Computed values

crystal & case & theory & remark & result \\
\hline
α-cristobalite SiO$_2$(101) with single silanols (one OH per surface Si) at 4.9 per nm² & reaction O-AlMe(OiPr)* + H2O + H2O → O-Al(OH)(OiPr)* + CH4 + H2O (co-reactant's ligand exchange; following O-H* + AlMe2(OiPr) → O-AlMe(OiPr)* + CH4; the grafted Al is bonded to one O and one OH of the surface), 1.63 nm² surface cell & r²SCAN+rVV10 & not checked against measurements & pre-reaction co-adsorption energy of both molecules, negative for binding -1.66 eV; reaction energy from separated reactants to separated products -1.42 eV; ΔE$_{rxn}$ from the separated reactants to the separated products, at the most favourable site found -1.51 eV; reaction energy excluding product desorption (separated reactants to adsorbed products) -2.18 eV; total desorption energy of the two gaseous products 0.76 eV \\
InGaZnO$_4$ (amorphous) & O atom (bonded to 3 In; 3.68 Å from the defect) at interstitial H (charge -1; as a hydroxyl; nearest metals Zn at 2.5 Å, Zn at 2.6 Å, In at 2.6 Å, In at 2.8 Å and Ga at 2.9 Å) & r2SCAN & not checked against measurements; a learned potential made the glass; metals trap two of the electrons, and in HSE06 such forms are almost never as stable as charge +1; includes a lasting rearrangement of the glass; without the cell's charged background, about 0.2 eV higher per unit of positive charge; with the core hole its sign may differ & initial-state O 1s binding energy relative to the average for oxygen in the defect-free film -0.56 eV; initial-state oxygen 1s core-electron binding energy minus that of the same atom without the defect -0.28 eV \\